Computed values

With r2SCAN+rVV10, we obtain for K2Ce2MgSe6 (space group C2/m) a hole effective mass along the b axis of 1.8 mₑ, an effective hole mass along a direction 4° from the a axis of 2.1 mₑ and a hole effective mass at 4° from the c* axis of 14 mₑ.
With r2SCAN, we obtain for monoclinic sodium magnesium iridium hydride NaMgIrH₄ (space group P2₁/m, #11) a hole effective mass along the b axis of 0.24 mₑ, an effective hole mass along a direction 4° from the a axis of 0.88 mₑ and a hole effective mass at 4° from the c* axis of 3.6 mₑ.
Calculations on DyTmAg2Se4 (space group Cmm2) with r2SCAN yield a mh* along c of 0.57 mₑ, an effective mass of holes in the a direction of 0.58 mₑ and a hole effective mass along the b axis of 0.58 mₑ.
With r2SCAN, we obtain for Al4C2SeS (space group I-4) a m* of holes parallel to the (001) plane of 0.74 mₑ and a mh* along c of 0.99 mₑ.
Calculations on monoclinic sodium aluminum arsenide Na₂Al₂As₃ (space group P2₁/c, #14) with r2SCAN yield a hole effective mass along the b axis of 1.4 mₑ, an effective mass of holes in a direction inclined at 5° to [101] of 2.1 mₑ and a m*h (∥ [10−1]) of 2.7 mₑ.
Calculations on orthorhombic yttrium copper indium sulfide Y₂CuInS₄ (space group Cmcm, #63) with r2SCAN yield a hole effective mass along the b axis of 0.51 mₑ, an effective mass of holes in the a direction of 0.57 mₑ and a mh* along c of 1.7 mₑ.
With r2SCAN, we obtain for monoclinic calcium lead plutonium oxide CaPb₂PuO₆ (space group P2₁/c, #14) a mh at 15° to the (100) plane normal of 2.3 mₑ, a hole effective mass along the b axis of 6.9 mₑ and a hole effective mass at 15 degrees from the crystallographic c direction of 16 mₑ.
Calculations on orthorhombic C₂H₆AlBr₃Te (space group Pbcm, #57) with r2SCAN+rVV10 yield a hole effective mass along the b axis of 0.69 mₑ, a mh* along c of 6.1 mₑ and an effective mass of holes in the a direction of 8.1 mₑ.
With r2SCAN+U, we obtain for LiV2O2F3 (space group Cc) a mh* along c of 5.3 mₑ and a hole effective mass along the b axis of 19 mₑ.
With r2SCAN+rVV10, we obtain for rhombohedral PuOCl (space group R-3m, #166) a m* of holes parallel to the (001) plane of 14 mₑ.
Calculations on triclinic C₁₇H₁₇BrN₂ (space group P-1, #2) with r2SCAN+rVV10 yield an effective hole mass along a direction 2° from the a axis of 7.5 mₑ and a hole effective mass at 15° from the c* axis of 16 mₑ.
Calculations on orthorhombic La₂SeS₂ (space group Cmc2₁, #36) with r2SCAN+rVV10 yield a hole effective mass along the b axis of 0.37 mₑ, a mh* along c of 2.6 mₑ and an effective mass of holes in the a direction of 2.6 mₑ.